First-principles data

Task: estimate the r2SCAN+SOC result for rhombohedral ZrVC2 (R-3m).
Answer: calculated energy band gap 0.00 eV

Q: What does r2SCAN+D3(BJ) give for HfZr3O8 (Pmmm)?
A: The atomic volume is 12.7 Å3/atom.

Task: estimate the MACE-MPA-0 (machine-learned potential) result for Ba3Ti2PbO9 (Cmmm) (remark: without LO-TO splitting).
Answer: highest phonon wavenumber at q = 0 (without LO–TO splitting) 687 cm-1

Task: estimate the GGA-PBEsol result for TiSn2C3 (P3m1).
Answer: atomic volume 14.3 Å3/atom

Task: estimate the SevenNet-0 (machine-learned potential) result for orthorhombic YScGaN3 (Imm2).
Answer: ΔH_f -1.21 eV/atom

Q: What does HSE give for tetragonal sodium lanthanum titanate (I-42m) (+2.4% isotropic strain within the (001) plane)?
A: The calculated energy band gap is 3.40 eV.

Q: What does PET-OMat-S (machine-learned potential) give for CoAgGe2 (Pmn21)?
A: The ΔH_f is 0.07 eV/atom.

Task: estimate the GGA-PBEsol result for monoclinic Cu2InGaO4 (C2/m) (+2% [001] uniaxial strain, lateral dimensions fixed).
Answer: elastic strain energy 2.865 meV/atom and σ (uniaxial, tension positive) 4.052 GPa

Q: What does vdW-DF-C09 give for rhombohedral PbCdSSe (R3m) (+3% isotropic strain within the (0001) plane)?
A: The directionally averaged hole effective mass (harmonic mean) is 0.534 m_0, the elastic strain energy is 13.59 meV/atom and the average in-plane stress (tensile positive) is 2.859 GPa.

Q: What does r²SCAN give for tetragonal AgCuSn (I4mm) (at 16 gigapascals)?
A: The atomic volume is 15.6 Å3/atom.

Task: estimate the GGA-PBE result for Pd (Fm-3m).
Answer: DOS within ~0.2 eV of E_F 2.227 states/eV per atom, average electron speed at the Fermi level 2.758 10⁵ m/s, Voigt–Reuss–Hill shear modulus 42.74 GPa, Young's modulus E in the Hill approximation 118.2 GPa, elastic constant C11 200.3 GPa and elastic constant C12 152.5 GPa
As measured, it has a shear modulus of 44.1 GPa (polycrystal, 293 K), a Young's modulus of 112 GPa (fcc, 298 K), a C11 of 222.13 GPa (single crystal, 293 K, ultrasonic) and a C12 of 177.1 GPa (single crystal, 293 K, ultrasonic).

Task: estimate the r2SCAN+D3(BJ) result for triclinic SiPCl (P1) (-0.8% strain applied along the [001] axis).
Answer: length of lattice vector a 5.434 Å, unit cell dimension b 5.439 Å, lattice constant c 6.119 Å, theoretical density 2.007 g/cm³, mean nearest-neighbor separation 2.075 Å and shortest Si–neighbor distance in the first coordination shell 2.051 Å